Computed values

Ge3SiO8 [Cmmm]
functional: r2SCAN meta-GGA
mean electron mass: 0.31 electron masses

AlGaInN$_{3}$ [Cc]
functional: r2SCAN meta-GGA
mean electron mass: 0.20 electron masses